HSE06 predicts that N on O's site with added H near the interface of amorphous SiO2 on amorphous InGaZnO4 (model 2) (6.4 Å into the amorphous InGaZnO4 from interface 1) (remark: one site in one model; its depth differs with its charge; this method missed its lab check) has an isotropic part of the 14N hyperfine tensor at the atom with the largest spin, charge state +5 of 44.3 MHz.
HSE06 predicts that a Ga vacancy near the interface of pseudomorphic Al0.5Ga0.5N on GaN(0001) (3.6 Å into the GaN from interface 1, the Ga face, (0001), of GaN against Al0.5Ga0.5N, at a site bonded to 4 N) (remark: one site in one model; the defect moves or rebonds away from this site; this method missed its lab check) has an isotropic part of the 14N hyperfine tensor at the atom with the largest spin, charge state +4 of 62.3 MHz.
HSE06 predicts that a Ga vacancy near the interface of pseudomorphic Al0.25Ga0.75N on GaN(0001) (3.6 Å into the GaN from interface 1, the Ga face, (0001), of GaN against Al0.25Ga0.75N, at a site bonded to 4 N) (remark: one site in one model; this method missed its lab check) has an isotropic part of the 14N hyperfine tensor at the atom with the largest spin, charge state -1 of 18.8 MHz.
HSE06 gives a near-interface O vacancy with 2 N substituted for 2 O beside it, for amorphous HfO2 on amorphous In2O3 (1.0 angstroms inside the HfO2 (amorphous) from interface 1) (remark: one site in one model; the defect moves or rebonds away from this site; this method missed its lab check) an isotropic part of the 14N hyperfine tensor at the atom with the largest spin, charge state +1 of 21.5 MHz.